r²SCAN run on Bi2Al4O9 (Pbam) finished: G-modulus = 79 GPa, elastic modulus (E) = 194 GPa